At the HSE06 level, the C(Al)–Ga(Al) complex in α-alumina (space group R-3c) (charge +3, spin 1, about C1 symmetry, nucleus: O with 4 Al at 1.89 to 2.05 Å, 4.49 Å from the atom with the most spin) shows a p contribution to the site's PAW-sphere spin magnetisation of 0.198 electrons.